| crystal | space group | system | theory | remark | result |
|---|---|---|---|---|---|
| Sn2Te5 | C2/m | - | HSE06 | - | minimum atomic pair distance r_min 2.813 Å |
| NbAs | I41md | Mn substituting for As, 1 in 18 | PBEsol | doubtful: the moment doesn't fit the electron count, so bands are partly filled on this k-mesh | calculated energy separation between the highest filled and lowest empty states 0.000 eV |
| W₂IrRh | P4/mmm, tetragonal | (1 1 0) surface, 3.9 Å film | PET-OMat-S (machine-learned potential) | - | surface formation energy 3.00 J m-2 |
| Tl₂Cu₂HfS₄ | C2/m, monoclinic | (0 1 0) surface, 3.7 Å film | HSE06 | - | calculated direct band gap 1.699 eV |
| Rb₂CdZn₂O₄ | C2/m, monoclinic | (1 1 0) surface, 13.1 Å film | r2SCAN | - | CBM depth below vacuum 2.06 eV |
| SrFe₂ZrO₆ | Pmn2₁, orthorhombic | (0 1 0) surface, 11.0 Å film | r2SCAN | not the ground state | density of electronic states g(E) within roughly 0.2 eV on either side of the Fermi level 0.264 states/eV per atom; spin polarisation of the electronic states near the Fermi level -6.54 %; maximum atom-resolved spin moment 3.876 Bohr magnetons |
| Fe₄CoPd₂Ni | P4/mmm, tetragonal | neutral Nᵢ, 32-atom cell | r²SCAN+rVV10 | - | density of electronic states g(E) within roughly 0.4 eV on either side of the Fermi level 0.643 states/eV per atom; spin polarisation of the electronic states near the Fermi level -61.31 %; total spin magnetic moment of the cell 61.11 Bohr magnetons; maximum atom-resolved spin moment 3.183 Bohr magnetons |
| Zr4AuSnC2 | P-6m2 | neutral Zr vacancy (site 2 of 2), 32-atom cell | HSE06 | - | density of electronic states g(E) within roughly 0.4 eV on either side of the Fermi level 0.398 states/eV per atom |